First-principles data

Compound	Space group	System	Functional	Remark	Result
Mn substituting for Cu at the Σ5 (210)[001] symmetric tilt grain boundary in fcc Cu	-	one Mn atom per 0.14 nm² of boundary, pulled along its normal at 0 K with the lateral lattice held, 30-site bicrystal 3.6 Å across at its narrowest with boundaries 12 Å apart	RPBE	not checked against measurements; usually a few % past an instability	ideal strength in tension, taken as the highest normal stress 15.0 GPa
Ru	P63/mmc	ordered alloy with Mo on 1 of 16 Ru sites, neutral Ru15Mo cell of symmetry P-6m2, in tension along [0001], other stresses relaxed	GGA-PBEsol	not checked against measurements; earlier instabilities weren't tested; the pure host has one before its peak	ideal tensile strength (first maximum of the true stress) 45.9 GPa; engineering strain at the peak of the tensile stress–strain curve 11.2 %; solute-induced relative change in the host's ideal strength in tension -3.6 %